Calculated properties

## hcp Os
r²SCAN+D4 results
lattice constant a: 2.733 Å
lattice constant c: 4.311 Å
measured: a = 2.735, c = 4.319 Å (hcp, 298 K)

## As2Pt (Pa-3)
vdW-DF-cx results
lattice constant a: 5.995 Å
measured: a = 5.968 Å (pyrite, 298 K, X-ray diffraction)